Task: estimate the rev-vdW-DF2 result for the band of the antisymmetric N-C stretch of CH3 bonded to N (3 modes per cell) at the reacting site after the step O-H* + Hf(NMe2)4 → O-Hf(NMe2)3* + HNMe2 on Si0.5Ge0.5(100), with OH on each dimer's Si and H on its Ge, on alternate sides of the row (in-plane cell area of 1.2 nm²) (remark: one random arrangement of the alloy; the product may have lower forms).
Answer: ω_harm (intensity-weighted mean) 1157 cm^-1